Li4GeO4 [P-1], on the lattice of Li4SiO4 | PBE0@PBE | theoretical E<sub>g</sub>: 6.70 eV